Simulation summary

Formula  Space group  System  Functional  Density of states within about 0.2 eV of the Fermi level [states/eV per atom]
O<sub>4</sub>VW  I-4m2, tetragonal  -  r2SCAN  0.334
AsInZn<sub>2</sub>  P6<sub>3</sub>/mmc, hexagonal  at p = 2 GPa  PBEsol  0.387